cubic AuInLaSr (space group F-43m), neutral Sr vacancy, 32-atom supercell, elemental reference states by PET-OMAD-S (machine-learned potential) -> energy of formation 1.93 eV
monoclinic AgCuIn2Se2Te2 (space group C2), neutral In on the Te site, 32-atom supercell, elemental reference states by HSE06 (remark: doubtful: it includes the strain energy of another functional's geometry) -> energy of formation 2.02 eV
monoclinic Al2Ga5P7 (space group Cm), neutral P on the Al site (site 1 of 2), 42-atom supercell, elemental reference states by HSE06 (remark: doubtful: it includes the strain energy of another functional's geometry) -> energy of formation 3.72 eV
orthorhombic Al6As5Sb (space group Pmm2), neutral Sb on the As site (site 2 of 3), 72-atom supercell, elemental reference states by PET-OMat-S (machine-learned potential) -> energy of formation 0.84 eV
orthorhombic Ag12AuSn3 (space group Amm2), neutral Ag vacancy (site 6 of 7), 32-atom supercell, elemental reference states by HSE06 (remark: doubtful: it includes the strain energy of another functional's geometry) -> energy of formation 0.70 eV
orthorhombic CaCoGa4 (space group Pmma), neutral Ca vacancy, 24-atom supercell, elemental reference states by r2SCAN -> energy of formation 2.85 eV
rhombohedral Mg3Rh4Ti (space group R-3m), neutral Rh on the Ti site, 32-atom supercell, elemental reference states by PET-OMAD-S (machine-learned potential) -> energy of formation 2.98 eV
orthorhombic Ba4SeTe3 (space group Pmmm), neutral Ba vacancy (site 3 of 3), 32-atom supercell, elemental reference states by WC (remark: doubtful: it includes the strain energy of another functional's geometry) -> energy of formation 6.65 eV
cubic FeGaMn6N2 (space group Fm-3m), neutral Ga on the Fe site, 40-atom supercell, elemental reference states by PET-OMat-S (machine-learned potential) -> energy of formation -0.95 eV
tetragonal Mg2Pd3Y (space group P4/mmm), neutral Y vacancy, 24-atom supercell, elemental reference states by PBEsol -> energy of formation 2.87 eV
orthorhombic Al3Hf2Zr2 (space group Cmmm), neutral Zr vacancy, 28-atom supercell, elemental reference states by PET-OMAD-S (machine-learned potential) -> energy of formation 3.41 eV
cubic HfNi4Si4Ti3 (space group P-43m), neutral Ni on the Ti site, 24-atom supercell, elemental reference states by r2SCAN -> energy of formation 3.86 eV
trigonal La2P2PtRh (space group P3m1), neutral Rh on the P site (next to 3 Rh), 54-atom supercell, elemental reference states by r2SCAN (remark: doubtful) -> energy of formation 2.98 eV
Pb3Cd3S5Se (space group P1), neutral S vacancy (site 4 of 5), 24-atom cell, from the pure elements by LAK (remark: doubtful: it includes the strain energy of another functional's geometry) -> energy of formation 2.46 eV
monoclinic Cd2Hg3STe4 (space group Cm), neutral Cd on the Hg site (site 2 of 3), 30-atom supercell, elemental reference states by HSE06 -> energy of formation -0.67 eV
tetragonal Al3Co2Mn (space group P4/mmm), neutral Mn on the Co site, 24-atom supercell, elemental reference states by AM05 (remark: doubtful: it includes the strain energy of another functional's geometry) -> energy of formation 1.01 eV